Task: estimate the r2SCAN meta-GGA result for C3 Ti1 W2 Zr1 (Cm, #8).
Answer: formation energy from the elements -0.59 eV per atom